Simulation summary

| compound | space group | case | functional | remark | result |
|---|---|---|---|---|---|
| monoclinic InGaSe₃ | P2₁/m, No. 11 | cadmium atom occupying an indium lattice site, sublattice concentration 1/8 | PBEsol+D3(BJ) | doubtful: it includes the strain energy of another functional's geometry | ΔE_sub 0.76 eV |
| monoclinic Sn₃PtS₅Te₃ | Cm, No. 8 | neutral oxygen interstitial defect, 24-atom supercell | N12 | - | DOS within ~0.4 eV of EF 0.233 states/eV per atom |
| trigonal Sn₂S₃Te | P3m1, No. 156 | antimony atom occupying a tellurium lattice site, sublattice concentration 1/4 | r2SCAN+D3(BJ) | - | ΔE_sub 0.61 eV |
| monoclinic Ca₂LaNbO₆ | Pc, No. 7 | molybdenum atom occupying a niobium lattice site, sublattice concentration 1/4 | r2SCAN+D3(BJ) | - | net magnetic moment of the simulation cell (spin only) 1 Bohr magnetons; max. atomic spin moment ms 0.573 Bohr magnetons |